Calculated properties

We ran LDA on Ge2As2Te5 (space group P-3m1) and found that its calculated widest gap near the Fermi level is 0.305 eV and its calculated gap between filled and empty levels is 0.305 eV. When InGa3Al2N6 (space group P-4m2) is calculated with HSE06, the calculated widest gap near the Fermi level is 2.701 eV and the calculated gap between filled and empty levels is 2.701 eV. In experiments on undoped C (diamond, Fd-3m), the band gap is 5.3 eV (0 K). We ran PBE0@PBE on H_i× in lonsdaleite (carbon) (space group P63/mmc) (72-atom cell) and found that its calculated widest gap near the Fermi level is 3.104 eV, its calculated gap between filled and empty levels is 3.104 eV, its net spin moment of the cell is 1 μB and its largest spin moment on one atom is 0.205 μB. When WMoSe3Te (space group P3m1) is calculated with HSE06, the calculated widest gap near the Fermi level is 1.004 eV and the calculated gap between filled and empty levels is 1.004 eV.